Simulation summary

Calculations on L21 FeCo<sub>2</sub>In with r²SCAN+rVV10 yield a density of states N(E) averaged over approximately E<sub>F</sub> ± 0.2 eV of 0.652 states/eV per atom, an average Fermi velocity of 3.691 10⁵ m/s, a near-E<sub>F</sub> spin polarization of -48.58 % and a maximum local spin moment of 3.057 Bohr magnetons. Calculations on BaNiPF (space group P4/nmm, No. 129) ((001) in-plane biaxial strain of +0.8%) with r²SCAN+SOC yield a density of states N(E) averaged over approximately E<sub>F</sub> ± 0.2 eV of 0.372 states/eV per atom, a strain energy per atom of 0.660 meV atom⁻¹ and a direction-averaged in-plane stress σ<sub>ip</sub> (positive for tension) of 0.762 GPa. Calculations on Ni<sub>2</sub>CuTi (space group I4/mmm, No. 139) with DFT (PBEsol) yield a density of states N(E) averaged over approximately E<sub>F</sub> ± 0.2 eV of 0.446 states/eV per atom, an average Fermi velocity of 3.926 10⁵ m/s, a directionally averaged bare plasma frequency of 4.277 eV, an intraband plasma frequency ω<sub>p</sub> (E ∥ ab) of 3.951 eV, a free-carrier plasma energy in the c direction of 4.863 eV and an orientation-averaged ρλ product of 12.11 10⁻¹⁶ Ω m². With DFT (PBEsol), we obtain for HfAg (space group Pmma, No. 51) a density of states N(E) averaged over approximately E<sub>F</sub> ± 0.2 eV of 0.964 states/eV per atom, an average Fermi velocity of 3.501 10⁵ m/s, a shear modulus (VRH average) of 35.00 GPa, a VRH-averaged elastic modulus E of 96.08 GPa, a directionally averaged bare plasma frequency of 4.836 eV and an orientation-averaged ρλ product of 9.647 10⁻¹⁶ Ω m². Calculations on PtNiAl<sub>2</sub> (space group Cm, No. 8) with DFT (r2SCAN) yield a density of states N(E) averaged over approximately E<sub>F</sub> ± 0.2 eV of 0.210 states/eV per atom, an average Fermi velocity of 6.916 10⁵ m/s, a directionally averaged bare plasma frequency of 4.782 eV and an orientation-averaged ρλ product of 17.20 10⁻¹⁶ Ω m². Calculations on ZrNbC (space group P-62m, No. 189) with WC yield a density of states N(E) averaged over approximately E<sub>F</sub> ± 0.2 eV of 0.797 states/eV per atom. Calculations on TaHfS3Se (space group P3m1) (on the lattice of VHfS3Se) with rVV10 yield a density of states N(E) averaged over approximately E<sub>F</sub> ± 0.2 eV of 0.426 states/eV per atom. With DFT (LDA), we obtain for L21 TiNi<sub>2</sub>Ga a density of states N(E) averaged over approximately E<sub>F</sub> ± 0.2 eV of 0.812 states/eV per atom and an average Fermi velocity of 2.781 10⁵ m/s. Calculations on BaMg<sub>4</sub>Ga<sub>2</sub>Al (space group P4/mmm, No. 123) with hybrid DFT (HSE06) yield a density of states N(E) averaged over approximately E<sub>F</sub> ± 0.2 eV of 0.424 states/eV per atom. With DFT (r2SCAN), we obtain for WMoRhCu (space group Pmmm) (on the lattice of WMoRhPt) a density of states N(E) averaged over approximately E<sub>F</sub> ± 0.2 eV of 0.951 states/eV per atom, an average Fermi velocity of 3.607 10⁵ m/s, a directionally averaged bare plasma frequency of 5.813 eV and an orientation-averaged ρλ product of 6.978 10⁻¹⁶ Ω m². With DFT (PBEsol), we obtain for 1T-palladium diselenide (space group P-3m1, No. 164) (applied [0001]–[1-100] shear of +2.25%) a density of states N(E) averaged over approximately E<sub>F</sub> ± 0.2 eV of 0.398 states/eV per atom, an average Fermi velocity of 5.827 10⁵ m/s, a strain energy per atom of 0.512 meV atom⁻¹ and a stress in shear of 0.484 GPa. Calculations on Nb2Ge3 (space group I4/mmm) (on the lattice of W2Ge3) with DFT (LDA) yield a density of states N(E) averaged over approximately E<sub>F</sub> ± 0.2 eV of 0.489 states/eV per atom. Calculations on VRu2 (space group Immm) (on the lattice of VNi2) with HISS yield a density of states N(E) averaged over approximately E<sub>F</sub> ± 0.2 eV of 0.686 states/eV per atom and an average Fermi velocity of 5.759 10⁵ m/s. With TASK, we obtain for TiMoGe (space group Pmm2, No. 25) (constrained to the TiNbGe lattice) a density of states N(E) averaged over approximately E<sub>F</sub> ± 0.2 eV of 0.480 states/eV per atom. Calculations on LaAs<sub>2</sub> (lanthanum diarsenide) (space group P2<sub>1</sub>/m, No. 11) with DFT (LDA) (remark: doubtful) yield a density of states N(E) averaged over approximately E<sub>F</sub> ± 0.2 eV of 0.435 states/eV per atom. With WC, we obtain for Ta<sub>2</sub>TiSi<sub>2</sub>C<sub>5</sub> (space group P3m1, No. 156) a density of states N(E) averaged over approximately E<sub>F</sub> ± 0.2 eV of 0.326 states/eV per atom. With r²SCAN+SOC, we obtain for ordered Mo<sub>0.375</sub>W<sub>0.625</sub> (space group I-4m2, No. 119) (constrained to the Nb<sub>3</sub>W<sub>5</sub> lattice) a density of states N(E) averaged over approximately E<sub>F</sub> ± 0.2 eV of 0.453 states/eV per atom. Calculations on Cu3AsS4 (space group P-43m) with SCAN yield a density of states N(E) averaged over approximately E<sub>F</sub> ± 0.2 eV of 0.287 states/eV per atom. Calculations on V<sub>2</sub>Ga (space group I4/mmm, No. 139) with AM05 yield a density of states N(E) averaged over approximately E<sub>F</sub> ± 0.2 eV of 0.932 states/eV per atom and an average Fermi velocity of 2.638 10⁵ m/s. Calculations on Ga<sub>2</sub>NAs (space group R3m, No. 160) with DFT (PBEsol) yield a density of states N(E) averaged over approximately E<sub>F</sub> ± 0.2 eV of 0.138 states/eV per atom, an orientation-averaged ρλ product of 44.69 10⁻¹⁶ Ω m², a bulk resistivity × MFP, basal plane of 35.46 10⁻¹⁶ Ω m² and a ρλ product along [001] of 93.17 10⁻¹⁶ Ω m². With AM05, we obtain for NbCoGa<sub>2</sub> (space group P4/mmm, No. 123) a density of states N(E) averaged over approximately E<sub>F</sub> ± 0.2 eV of 0.541 states/eV per atom, an average Fermi velocity of 3.981 10⁵ m/s, a near-E<sub>F</sub> spin polarization of 13.70 % and a maximum local spin moment of 0.358 Bohr magnetons. Calculations on ordered RhCd<sub>0.5</sub>Hg<sub>1.5</sub> (space group Cmmm, No. 65) (+3% [010] uniaxial strain, lateral dimensions fixed) with vdW-DF-cx yield a density of states N(E) averaged over approximately E<sub>F</sub> ± 0.2 eV of 0.410 states/eV per atom. With hybrid DFT (HSE06), we obtain for ScHfTi<sub>2</sub>C<sub>4</sub> (space group P2/m, No. 10) a density of states N(E) averaged over approximately E<sub>F</sub> ± 0.2 eV of 0.245 states/eV per atom. With hybrid DFT (HSE06), we obtain for YPt<sub>6</sub>B<sub>2</sub> (space group P6/mmm, No. 191) (constrained to the CaPt<sub>6</sub>B<sub>2</sub> lattice) a density of states N(E) averaged over approximately E<sub>F</sub> ± 0.2 eV of 0.227 states/eV per atom.